First-principles data

r2SCAN predicts that Cs3 O1 Sb1 (space group P-4m2) has a mean atomic volume of 41 Å³ per atom.

r2SCAN gives K4 Mo2 O12 Tl1 V1 (space group P-3) a mean atomic volume of 18 Å³ per atom.

r2SCAN gives Al1 Br6 Li1 Ni1 (space group P312) a mean atomic volume of 25 Å³ per atom.

r2SCANh predicts that Lu2 Se3 (space group R-3c) has a mean atomic volume of 27 Å³ per atom.

r2SCAN gives Mg6VMn3Fe5H30 (space group P1) a mean atomic volume of 7 Å³ per atom.

r2SCAN gives P14 Pd1 Tb15 (space group I4/m) a mean atomic volume of 23 Å³ per atom.

r2SCAN+rVV10 gives Ag6 Ba5 C32 (space group P-3m1) a mean atomic volume of 15 Å³ per atom.

r2SCAN predicts that Hf6 N10 Sc1 Ti1 (space group Cm) has a mean atomic volume of 12 Å³ per atom.